DFT results

At the PBEsol+DMFT at 600 K with a fixed double counting level, ZrTiMo (space group Imma) shows a magnetic ions' share of the states at the poorer edge of the gap by DMFT, taken as 0 if there is no gap or a wide band sets it of 0.00 %.